First-principles data

Crystal & Symmetry & Case & lab value & Functional & Remark & Result \\
\hline
Heusler MnCo2Si & Fm-3m & -0.8% equibiaxial strain in (001) & unstrained MnCo2Si (L21, Fm-3m): ordered moment 3.6 μB (for Mn) & SCAN & - & DOS within ~0.2 eV of EF 0.277 states/eV per atom; mean Fermi velocity ⟨vF⟩ 5.638 10⁵ m/s; spin polarization P close to the Fermi level 99.75 %; max. atomic spin moment ms 3.104 μB \\
CsCl-type cobalt monosilicide & Pm-3m & -1.5% equibiaxial strain in (001) & - & WC & - & DOS within ~0.2 eV of EF 0.688 states/eV per atom; mean Fermi velocity ⟨vF⟩ 3.110 10⁵ m/s; spin polarization P close to the Fermi level -41.18 %; max. atomic spin moment ms 0.501 μB; average in-plane normal stress (+ tensile, − compressive) 1.107 GPa \\
Ag2Al3 & I4/mmm & - & - & rSCAN & - & DOS within ~0.2 eV of EF 0.228 states/eV per atom \\
In3BN2P2 & P3m1 & at a pressure of 6 GPa & - & AM05 & - & DOS within ~0.2 eV of EF 0.102 states/eV per atom \\
Sn2Si2CGe3 & Cmm2 & shear strain of +1.5% between the [001] and [010] directions & - & r2SCAN & - & DOS within ~0.2 eV of EF 0.112 states/eV per atom; strain energy Es 0.851 meV atom⁻¹; shear stress 0.854 GPa \\
D022 VAl3 & I4/mmm & +2% biaxial strain in the (110) plane, other dimensions held & - & PBEsol & - & DOS within ~0.2 eV of EF 0.263 states/eV per atom; mean Fermi velocity ⟨vF⟩ 1.976 10⁵ m/s; strain energy Es 11.49 meV atom⁻¹; average in-plane normal stress (+ tensile, − compressive) 6.150 GPa \\
CrCo3S4 & P-43m & - & - & rSCAN & doubtful: the average over energy may be far from the value at the Fermi level itself, and can even change the other way & DOS within ~0.2 eV of EF 0.817 states/eV per atom \\
FeRh4AgGa2 & P4/mmm & - & - & MGGAC & - & DOS within ~0.2 eV of EF 0.370 states/eV per atom; spin polarization P close to the Fermi level -33.28 %; max. atomic spin moment ms 3.446 μB \\
Ta2MoS4Se2 & P-6m2 & -1.5% biaxial strain in the (0001) plane & - & r²SCAN+rVV10 & - & DOS within ~0.2 eV of EF 0.554 states/eV per atom; strain energy Es 7.706 meV atom⁻¹; average in-plane normal stress (+ tensile, − compressive) -3.922 GPa \\
ordered Sn0.2Ge0.7Si0.1 & Cm & - & - & N12 & - & DOS within ~0.2 eV of EF 0.025 states/eV per atom \\
CeAu2Ga2 & I4/mmm & - & - & LDA & doubtful & DOS within ~0.2 eV of EF 2.108 states/eV per atom; max. atomic spin moment ms 0.607 μB \\
RhCd3Cu4 & I4/mmm & constrained to the RhAu3Cu4 lattice & - & LDA & - & DOS within ~0.2 eV of EF 0.398 states/eV per atom \\